Simulation summary

Task: estimate the PBEsol on HSE06 geometries result for a Cr_B center in cubic BN (charge +1, spin 1, about Td symmetry, nucleus: B with 4 N at 1.54 to 1.57 Å, 2.62 Å from the atom with the most spin, mean of 12 alike).
Answer: a_iso(¹¹B) 7.74 MHz, ¹¹B anisotropic hyperfine constant b (A∥ = a + 2b) 1.59 MHz, boron-11 quadrupole coupling constant (QCC) -0.40 MHz and ∫(ρ↑ − ρ↓) dV over the atom's Voronoi cell 0.012 electrons